Simulation summary

r2SCAN+rVV10 run on Cd3S2BrCl (space group P213) finished: hydrogenic donor binding energy = 32.2 meV, effective donor Bohr radius a_D = 18.8 Å, static dielectric constant for point-charge screening = 12.3
r²SCAN run on HgZn3S4 (space group I-42m) finished: hydrogenic donor binding energy = 21.6 meV, effective donor Bohr radius a_D = 30.9 Å, static dielectric constant for point-charge screening = 10.7
r2SCAN+rVV10 run on CuGa4As3Te2 (space group I-4m2) finished: hydrogenic donor binding energy = 3.3 meV, effective donor Bohr radius a_D = 155.1 Å, static dielectric constant for point-charge screening = 14.0
r²SCAN run on NaLiTlMgSbSe4 (space group R3m) finished: hydrogenic donor binding energy = 0.5 meV, effective donor Bohr radius a_D = 162.1 Å, static dielectric constant for point-charge screening = 102.2
r²SCAN run on In2GaN3 (space group Cc) finished: hydrogenic donor binding energy = 4.6 meV, effective donor Bohr radius a_D = 119.5 Å, static dielectric constant for point-charge screening = 13.3
r²SCAN run on LuCuSe2 (space group P3m1) finished: hydrogenic donor binding energy = 77.8 meV, effective donor Bohr radius a_D = 6.1 Å, static dielectric constant for point-charge screening = 15.0
LDA run on InAlO3 (space group Pnma) finished: hydrogenic donor binding energy = 14.4 meV, effective donor Bohr radius a_D = 26.6 Å, static dielectric constant for point-charge screening = 18.9
r²SCAN run on rhombohedral Al4C3 (space group R-3m) finished: hydrogenic donor binding energy = 24.7 meV, effective donor Bohr radius a_D = 17.9 Å, static dielectric constant for point-charge screening = 15.8
r2SCAN+rVV10 run on AcBiO2Te (space group Cmcm) finished: hydrogenic donor binding energy = 11.8 meV, effective donor Bohr radius a_D = 20.7 Å, static dielectric constant for point-charge screening = 28.4
r²SCAN run on HgZn2BeTe4 (space group I-42m) finished: hydrogenic donor binding energy = 13.3 meV, effective donor Bohr radius a_D = 43.4 Å, static dielectric constant for point-charge screening = 12.5
GGA-PBEsol run on LuCuS2 (space group P3m1) finished: hydrogenic donor binding energy = 52.8 meV, effective donor Bohr radius a_D = 8.7 Å, static dielectric constant for point-charge screening = 15.3
r²SCAN run on Cd3SiAs2S2 (space group P-4m2) finished: hydrogenic donor binding energy = 11.2 meV, effective donor Bohr radius a_D = 54.4 Å, static dielectric constant for point-charge screening = 11.8
r2SCAN+rVV10 run on Sb2SeS2 (space group R-3m) finished: hydrogenic donor binding energy = 0.5 meV, effective donor Bohr radius a_D = 145.7 Å, static dielectric constant for point-charge screening = 124.0
r2SCAN+rVV10 run on CaCdSe2 (space group R-3m) finished: hydrogenic donor binding energy = 8.62 meV, effective donor Bohr radius a_D = 47.8 Å, static dielectric constant for point-charge screening = 17.4
r²SCAN run on CuGaTeS (space group Cc) finished: hydrogenic donor binding energy = 11.4 meV, effective donor Bohr radius a_D = 51.7 Å, static dielectric constant for point-charge screening = 12.2
r²SCAN run on ordered In0.5Al1.5O3 (space group Pna21) finished: hydrogenic donor binding energy = 45.1 meV, effective donor Bohr radius a_D = 12.8 Å, static dielectric constant for point-charge screening = 12.4